* Ac<sub>2</sub>OsN<sub>3</sub> (actinium osmium nitride) (Immm, #71), (001) surface: r2SCAN+rVV10 surface energy per unit area 1.16 J/m^2
* Cd<sub>5</sub>S<sub>5</sub>HCl (Pmn2<sub>1</sub>, #31): HSE06+D3 theoretical band gap 2.24 eV